Relaxed structures from a DFT study of these cases:
- interstitial Ar in Ru (P63/mmc)
- a neutral Ru vacancy in Ru (P63/mmc)
- Ar trapped at a vacancy in Ru (P63/mmc)
- Ar migration by the interstitial mechanism in Ru (P63/mmc)

They can include metastable forms, forms that only their symmetry keeps from distorting, and reference structures, such as a clean host or a free molecule. Many lattices were held, and may come from another functional. Learned potentials proposed many of the starting structures, and made any amorphous part.

A supercell (1 Ar and 96 Ru atoms), relaxed in r2SCAN:
97
Lattice="10.8188 0 0 -5.4094 9.3694 0 0 0 12.783" pbc="T T T"
Ru -0.002 1.56 0.484
Ru 2.715 1.546 1.03
Ru 8.1 1.546 1.029
Ru -1.347 3.922 1.03
Ru 1.344 3.922 1.03
Ru -4.039 8.585 1.03
Ru 4.037 8.585 1.029
Ru 5.408 1.559 1.058
Ru 4.048 3.9 1.065
Ru 6.767 3.899 1.065
Ru -2.705 6.246 1.058
Ru -0.002 6.239 1.066
Ru 2.701 6.247 1.058
Ru 5.408 6.254 1.065
Ru -1.36 8.591 1.066
Ru 1.357 8.592 1.066
Ar -0.001 1.562 2.562
Ru 4.108 0.806 3.198
Ru 6.708 0.806 3.198
Ru 2.698 3.12 3.203
Ru 5.408 3.111 3.193
Ru 8.118 3.12 3.202
Ru -1.402 5.498 3.198
Ru 1.399 5.498 3.198
Ru 4.045 5.471 3.192
Ru 6.771 5.471 3.193
Ru -2.702 7.749 3.198
Ru 2.7 7.749 3.198
Ru -0.002 7.808 3.19
Ru 5.408 7.813 3.203
Ru 1.674 0.594 3.381
Ru 9.142 0.594 3.381
Ru -0.001 3.497 3.382
Ru 5.408 1.569 5.347
Ru 4.057 3.904 5.337
Ru 6.76 3.904 5.337
Ru -2.712 6.242 5.347
Ru 2.71 6.242 5.347
Ru 5.408 6.245 5.337
Ru -0.002 6.262 5.333
Ru -1.34 8.58 5.333
Ru 1.337 8.58 5.333
Ru -0.002 1.561 5.359
Ru 2.757 1.591 5.399
Ru 8.059 1.59 5.399
Ru -1.406 3.935 5.399
Ru 1.404 3.936 5.399
Ru -4.057 8.527 5.399
Ru 4.054 8.527 5.399
Ru 1.359 0.776 7.452
Ru 4.073 0.773 7.467
Ru 6.743 0.772 7.466
Ru 9.457 0.776 7.452
Ru -0.001 3.132 7.452
Ru 2.718 3.131 7.471
Ru 5.408 3.127 7.462
Ru 8.098 3.131 7.471
Ru -1.356 5.484 7.467
Ru 1.353 5.484 7.467
Ru 4.059 5.463 7.462
Ru 6.757 5.463 7.462
Ru -2.691 7.796 7.466
Ru -0.002 7.807 7.465
Ru 2.688 7.796 7.466
Ru 5.408 7.791 7.471
Ru -0.002 1.561 9.568
Ru 2.729 1.573 9.555
Ru 5.408 1.565 9.589
Ru 8.086 1.573 9.555
Ru -1.377 3.92 9.555
Ru 1.374 3.92 9.555
Ru 4.059 3.905 9.587
Ru 6.756 3.905 9.587
Ru -2.71 6.244 9.59
Ru 2.707 6.244 9.589
Ru 5.408 6.241 9.587
Ru -0.002 6.253 9.598
Ru -4.056 8.559 9.555
Ru -1.347 8.584 9.598
Ru 1.344 8.584 9.598
Ru 4.053 8.56 9.555
Ru 1.464 0.715 11.577
Ru 9.352 0.715 11.577
Ru -0.002 3.253 11.577
Ru 4.062 0.785 11.709
Ru 6.754 0.785 11.709
Ru 2.706 3.125 11.706
Ru 5.407 3.125 11.725
Ru 8.109 3.125 11.706
Ru -1.361 5.468 11.709
Ru 1.358 5.468 11.709
Ru 4.057 5.464 11.726
Ru 6.758 5.464 11.725
Ru -2.707 7.8 11.709
Ru -0.002 7.807 11.737
Ru 2.704 7.8 11.709
Ru 5.408 7.803 11.706

A supercell (1 Ar and 95 Ru atoms), relaxed in r2SCAN:
96
Lattice="10.8188 0 0 -5.4094 9.3694 0 0 0 12.783" pbc="T T T"
Ru 5.409 1.545 1.064
Ar 0.009 1.558 1.074
Ru 2.802 1.557 1.063
Ru 8.018 1.557 1.063
Ru 4.056 3.903 1.065
Ru 6.764 3.902 1.065
Ru -1.396 3.987 1.063
Ru 1.396 3.989 1.063
Ru 0 6.24 1.064
Ru 5.41 6.249 1.065
Ru -2.69 6.253 1.064
Ru 2.691 6.254 1.064
Ru -4.006 8.507 1.064
Ru 4.005 8.508 1.064
Ru -1.357 8.591 1.064
Ru 1.356 8.591 1.064
Ru 4.063 0.781 3.212
Ru 6.755 0.781 3.211
Ru 2.69 3.115 3.185
Ru 5.409 3.124 3.201
Ru 8.13 3.114 3.185
Ru -1.356 5.47 3.211
Ru 1.356 5.471 3.212
Ru 4.059 5.464 3.2
Ru 6.76 5.464 3.201
Ru -2.702 7.802 3.211
Ru -0.001 7.808 3.202
Ru 2.702 7.802 3.211
Ru 5.409 7.824 3.185
Ru 1.388 0.759 3.269
Ru 9.429 0.76 3.268
Ru -0.001 3.166 3.269
Ru -0.001 1.561 5.328
Ru 2.714 1.565 5.333
Ru 5.409 1.564 5.334
Ru 8.104 1.565 5.334
Ru -1.36 3.911 5.334
Ru 1.36 3.911 5.333
Ru 4.053 3.902 5.325
Ru 6.765 3.902 5.325
Ru -2.707 6.245 5.333
Ru 0 6.248 5.326
Ru 2.707 6.245 5.334
Ru 5.409 6.25 5.325
Ru -4.056 8.579 5.333
Ru -1.351 8.588 5.326
Ru 1.351 8.588 5.326
Ru 4.055 8.579 5.333
Ru 1.356 0.779 7.455
Ru 4.06 0.779 7.456
Ru 6.758 0.779 7.456
Ru 9.461 0.778 7.455
Ru 0 3.128 7.455
Ru 2.704 3.123 7.455
Ru 5.409 3.126 7.456
Ru 8.114 3.123 7.456
Ru -1.353 5.47 7.456
Ru 1.352 5.47 7.455
Ru 4.059 5.464 7.456
Ru 6.759 5.464 7.456
Ru -2.702 7.806 7.456
Ru 0 7.808 7.456
Ru 2.701 7.806 7.455
Ru 5.409 7.808 7.455
Ru -0.001 1.561 9.582
Ru 2.714 1.565 9.578
Ru 5.409 1.565 9.578
Ru 8.104 1.565 9.578
Ru -1.36 3.91 9.578
Ru 1.36 3.91 9.578
Ru 4.054 3.902 9.587
Ru 6.765 3.902 9.587
Ru -2.708 6.245 9.578
Ru 0 6.248 9.587
Ru 2.707 6.245 9.578
Ru 5.41 6.25 9.587
Ru -4.056 8.579 9.578
Ru -1.352 8.588 9.587
Ru 1.351 8.588 9.587
Ru 4.054 8.579 9.578
Ru 1.386 0.762 11.643
Ru 9.432 0.76 11.644
Ru 0 3.163 11.64
Ru 4.063 0.781 11.7
Ru 6.756 0.781 11.7
Ru 2.689 3.114 11.726
Ru 5.41 3.125 11.712
Ru 8.128 3.114 11.727
Ru -1.356 5.47 11.7
Ru 1.356 5.47 11.7
Ru 4.059 5.465 11.712
Ru 6.76 5.464 11.712
Ru -2.703 7.803 11.7
Ru -0.001 7.807 11.71
Ru 2.702 7.803 11.701
Ru 5.408 7.825 11.726
